crystal  symmetry  method  mean atomic volume [Å³/atom]
ordered AlP0.25As0.75  Cm, No. 8  DFT (PBE)  22.8